## CuCr(PO$_{4}$)$_{2}$ [P2$_{1}$/m]
r2SCAN+U results
net moment: 0.00 μB per atom